First-principles data

chalcopyrite LiGaTe2
functional: HSE
computed Eg (direct): 2.64 eV
lab value: band gap = 2.31 eV (chalcopyrite)